Simulation summary

At the GFN1-xTB (tight binding) level, AlB3N2As2 [Cm] (remark: without LO-TO splitting) shows an ω_max(Γ) of 872 cm-1.
According to PBEsol, L1₂-ordered AgPt3 (remark: without LO-TO splitting) has an ω_max(Γ) of 206 cm-1.
According to SevenNet-l3i5 (machine-learned potential), Ge2ZrHfO6 [P4/mmm] (remark: without LO-TO splitting) has an ω_max(Γ) of 794 cm-1.
According to PBE+D3(BJ), B2NP [Cmm2] (at 6 GPa) (remark: without LO-TO splitting) has an ω_max(Γ) of 1263 cm-1.